First-principles data

formula	case	theory	remark	result
a-In-Zn-O (cation ratio In:Zn = 5:1)	In atom (bonded to 6 O; 2.65 Å from the defect) at interstitial H (charge -1; as a hydroxyl; nearest metals In at 2.6 Å, In at 3.0 Å, In at 3.0 Å, In at 3.3 Å and In at 3.3 Å)	HSE06 on r2SCAN geometries	such values missed their lab check, which had only other elements; a learned potential made the glass; the structure isn't a minimum in HSE06; it may ionize in a larger cell; metals trap two of the electrons, and in HSE06 such forms are almost never as stable as charge +1; includes a lasting rearrangement of the glass	¹¹⁵In quadrupole coupling C_Q (eQV_zz/h) 89 MHz
non-crystalline In–Ga–Zn oxide with [In]:[Ga]:[Zn] = 2:3:1	In atom (bonded to 6 O at 2.08 to 2.37 Å), non-defective cell, melt-quench realization 6	DFT (r2SCAN)	such values missed their lab check, which had only other elements; a learned potential made the glass	¹¹⁵In quadrupole coupling C_Q (eQV_zz/h) -180 MHz; asymmetry parameter η of the electric field gradient tensor 0.53
non-crystalline In–Ga–Zn oxide with [In]:[Ga]:[Zn] = 1:3:2	In atom (with a share of the trapped electrons; neighbours O at 2.05, 2.19 and 2.27 Å; nearest metal In at 2.91 Å; 1.8 Å from the defect) at an O vacancy with one H 2.5 Å away (charge -1; as H on metal; the missing O was bonded to 2 In, 1 Ga and 1 Zn; the metals nearest to the vacant site are In at 1.8 Å, In at 1.9 Å, Ga at 2.3 Å, Zn at 2.5 Å and Zn at 3.7 Å)	HSE06 on r2SCAN geometries	such values missed their lab check, which had only other elements; a learned potential made the glass; metals trap two of the electrons, and in HSE06 such forms are almost never as stable as charge +1	¹¹⁵In quadrupole coupling C_Q (eQV_zz/h) -383 MHz; asymmetry parameter η of the electric field gradient tensor 0.67
non-crystalline In–Ga–Zn oxide with [In]:[Ga]:[Zn] = 2:1:3	In atom (bonded to 6 O; 2.48 Å from the defect) at interstitial H (charge +1; as a hydroxyl; nearest metals In at 2.5 Å, Zn at 2.6 Å, In at 2.6 Å, Zn at 2.7 Å and Zn at 2.8 Å)	HSE06 on r2SCAN geometries	such values missed their lab check, which had only other elements; a learned potential made the glass	¹¹⁵In quadrupole coupling C_Q (eQV_zz/h) -169 MHz
a-In-Zn-O (cation ratio In:Zn = 1:5)	In atom (bonded to 5 O; 3.32 Å from the defect) at an O vacancy (charge 0; the missing O was bonded to 4 Zn; nearest metals Zn at 1.6 Å, Zn at 1.8 Å, Zn at 1.8 Å, Zn at 2.2 Å and Zn at 2.7 Å)	LAK on r2SCAN geometries	such values missed their lab check, which had only other elements; a learned potential made the glass; it may ionize in a larger cell; the sign means little, as η is near 1	¹¹⁵In quadrupole coupling C_Q (eQV_zz/h) -147 MHz
non-crystalline In–Ga–Zn oxide with [In]:[Ga]:[Zn] = 10:1:1	In atom (bonded to 5 O; to 6 O without the defect; 2.96 Å from the defect) at interstitial H (charge -1; as a hydroxyl; nearest metals In at 2.3 Å, Zn at 2.4 Å, In at 2.5 Å, In at 2.7 Å and In at 2.9 Å)	HSE06 on r2SCAN geometries	such values missed their lab check, which had only other elements; a learned potential made the glass; it may ionize in a larger cell; metals trap two of the electrons, and in HSE06 such forms are almost never as stable as charge +1; includes a lasting rearrangement of the glass	¹¹⁵In quadrupole coupling C_Q (eQV_zz/h) 137 MHz
a-In2O3	In atom (bonded to 5 O; 3.42 Å from the defect) at an O vacancy (charge 0; the missing O was bonded to 4 In; nearest metals In at 1.7 Å, In at 2.0 Å, In at 2.3 Å, In at 2.7 Å and In at 3.4 Å)	LAK on r2SCAN geometries	such values missed their lab check, which had only other elements; a learned potential made the glass	¹¹⁵In quadrupole coupling C_Q (eQV_zz/h) 314 MHz
a-In-Zn-O (cation ratio In:Zn = 2:1)	In atom (bonded to 5 O at 2.09 to 2.24 Å), non-defective cell, melt-quench realization 3	DFT (r2SCAN)	such values missed their lab check, which had only other elements; a learned potential made the glass	¹¹⁵In quadrupole coupling C_Q (eQV_zz/h) 199 MHz; asymmetry parameter η of the electric field gradient tensor 0.55
non-crystalline In–Ga–Zn oxide with [In]:[Ga]:[Zn] = 3:2:1	In atom (bonded to 6 O at 2.16 to 2.29 Å), non-defective cell, melt-quench realization 3	HSE06 on r2SCAN geometries	such values missed their lab check, which had only other elements; a learned potential made the glass	¹¹⁵In quadrupole coupling C_Q (eQV_zz/h) -173 MHz
non-crystalline In–Ga–Zn oxide with [In]:[Ga]:[Zn] = 5:1:3	In atom (bonded to 6 O; 3.44 Å from the defect) at an O vacancy holding one H (charge -1; as H on metal; the missing O was bonded to 3 In and 1 Zn; nearest metals In at 1.6 Å, In at 2.0 Å, Zn at 2.1 Å, In at 2.7 Å and In at 3.4 Å)	LAK on r2SCAN geometries	such values missed their lab check, which had only other elements; a learned potential made the glass; it may ionize in a larger cell; metals trap two of the electrons, and in HSE06 such forms are almost never as stable as charge +1	¹¹⁵In quadrupole coupling C_Q (eQV_zz/h) -191 MHz
a-In-Ga-O (cation ratio In:Ga = 1:1)	In atom (with a share of the trapped electrons; neighbours O at 2.07, 2.25, 2.27 and 2.30 Å; nearest metal In at 2.75 Å; 1.87 Å from the defect) at an O vacancy with one H 2.5 Å away (charge -1; as H on metal; the missing O was bonded to 3 In; the metals nearest to the vacant site are In at 1.6 Å, In at 1.9 Å, In at 2.2 Å, Ga at 3.2 Å and In at 3.5 Å)	LAK on r2SCAN geometries	such values missed their lab check, which had only other elements; a learned potential made the glass; metals trap two of the electrons, and in HSE06 such forms are almost never as stable as charge +1	¹¹⁵In quadrupole coupling C_Q (eQV_zz/h) -396 MHz; asymmetry parameter η of the electric field gradient tensor 0.50
amorphous In-Ga oxide (In:Ga = 3:1)	In atom (bonded to 5 O; 3.84 Å from the defect) at an O vacancy (charge +2; the missing O was bonded to 2 In and 2 Ga; nearest metals Ga at 2.0 Å, Ga at 2.1 Å, In at 2.6 Å, In at 2.7 Å and In at 3.6 Å)	DFT (r2SCAN)	such values missed their lab check, which had only other elements; a learned potential made the glass	¹¹⁵In quadrupole coupling C_Q (eQV_zz/h) 202 MHz; asymmetry parameter η of the electric field gradient tensor 0.52
amorphous In-Ga-Zn oxide (In:Ga:Zn = 3:1:1)	In atom (bonded to 5 O at 2.08 to 2.16 Å), defect-free, quenched sample 8	DFT (r2SCAN)	such values missed their lab check, which had only other elements; a learned potential made the glass	¹¹⁵In quadrupole coupling C_Q (eQV_zz/h) 208 MHz; asymmetry parameter η of the electric field gradient tensor 0.50
a-In-Ga-O (cation ratio In:Ga = 2:1)	In atom (bonded to 5 O; 3.00 Å from the defect) at interstitial H (charge -1; as a hydroxyl; nearest metals Ga at 2.4 Å, In at 2.5 Å, In at 2.7 Å, In at 2.9 Å and In at 3.0 Å)	DFT (r2SCAN)	such values missed their lab check, which had only other elements; a learned potential made the glass; the structure isn't a minimum in HSE06; it may ionize in a larger cell; metals trap two of the electrons, and in HSE06 such forms are almost never as stable as charge +1	¹¹⁵In quadrupole coupling C_Q (eQV_zz/h) 332 MHz; asymmetry parameter η of the electric field gradient tensor 0.51
non-crystalline In–Ga–Zn oxide with [In]:[Ga]:[Zn] = 2:1:1	In atom (bonded to 6 O; to 5 O without the defect; 3.64 Å from the defect) at an O vacancy with one H 2.6 Å away (charge -1; as H on metal; the missing O was bonded to 1 In, 1 Ga and 2 Zn; the metals nearest to the vacant site are Ga at 1.6 Å, In at 1.7 Å, Zn at 2.2 Å, Zn at 2.3 Å and Zn at 3.6 Å)	DFT (r2SCAN)	such values missed their lab check, which had only other elements; a learned potential made the glass; metals trap two of the electrons, and in HSE06 such forms are almost never as stable as charge +1	¹¹⁵In quadrupole coupling C_Q (eQV_zz/h) 292 MHz; asymmetry parameter η of the electric field gradient tensor 0.67
a-In-Zn-O (cation ratio In:Zn = 1:2)	In atom (bonded to 5 O; 2.68 Å from the defect) (the lower in coupling of 2 such) at interstitial H (charge -1; as a hydroxyl; nearest metals Zn at 2.5 Å, Zn at 2.6 Å, Zn at 2.6 Å, In at 2.7 Å and In at 2.7 Å)	DFT (r2SCAN)	such values missed their lab check, which had only other elements; a learned potential made the glass; it may ionize in a larger cell; metals trap two of the electrons, and in HSE06 such forms are almost never as stable as charge +1; includes a lasting rearrangement of the glass	¹¹⁵In quadrupole coupling C_Q (eQV_zz/h) 246 MHz; asymmetry parameter η of the electric field gradient tensor 0.65